{"formula": "non-crystalline In-Zn oxide of metal composition In:Zn = 2:1", "case": "In atom (bonded to 5 O; 3.72 Å from the defect) at interstitial H (charge -1; as H on metal; nearest metals In at 1.7 Å, Zn at 1.8 Å, In at 2.1 Å, In at 3.3 Å and In at 3.4 Å)", "xc": "HSE06 on r2SCAN geometries", "remark": "such values missed their lab check, which had only other elements; a learned potential made the glass; usually not the lowest form at this charge", "¹¹⁵In NMR quadrupolar coupling parameter C_Q [MHz]": -174}